Calculated properties

Within r2SCAN+rVV10, orthorhombic La2 Sb1 Te2 (space group Ibam) is found to have a formation energy from the elements of -1.58 eV atom⁻¹. Y2Zn2Se5 (space group I4/mmm) was studied in r2SCAN+rVV10, where its formation energy from the elements equals -1.32 eV atom⁻¹. triclinic Ag1 Cu2 O4 Sb1 (space group P-1) (spin polarization neglected) was studied in r2SCAN+rVV10, where its formation energy from the elements equals -0.85 eV atom⁻¹. Within r2SCAN meta-GGA, monoclinic Ir2 O6 Si1 (space group P2_1) is found to have a formation energy from the elements of -1.56 eV atom⁻¹.